{"compound": "reaction Rh(EtCp)(cod)* → Rh(cyclo[CH2CH2CHCHCH2CHCHCH])(EtCp)* + H* on Rh(211) precovered with 1.1 (EtCp) per nm²", "system": "1.78 nm² cell, cod: 1,5-cyclooctadiene", "method": "harmonic transition-state theory on r²SCAN+rVV10//rev-vdW-DF2", "remark": "the same calculation in rev-vdW-DF2 missed its lab check on clean surfaces' barriers; an adsorbate's ring lies on the surface, and has nearly left its metal; the slab's lower magnetic state isn't used; may be too fast, as any rise to the separated fragments isn't counted", "log10 k_fwd (s⁻¹) at 200 °C": 7.2, "log10 k_fwd (s⁻¹) at 300 °C": 8.2, "log10 k_fwd (s⁻¹) at 400 °C": 8.8}
{"compound": "splitting of surface-bound HCOOH into surface-bound HCOO and one hydrogen adatom on iridium (211) precovered with methylcyclopentadienyl at an areal density of 1.6 nm⁻²", "system": "in-plane cell area 1.82 nm²", "method": "harmonic transition-state theory on r²SCAN+rVV10//rev-vdW-DF2", "remark": "the same calculation in rev-vdW-DF2 missed its lab check on clean surfaces' barriers", "log10 k_fwd (s⁻¹) at 200 °C": 12.5, "log10 k_fwd (s⁻¹) at 300 °C": 12.6, "log10 k_fwd (s⁻¹) at 400 °C": 12.7, "log10 of the backward rate constant in site⁻¹ s⁻¹ at 300 °C and unit coverages": 0.1}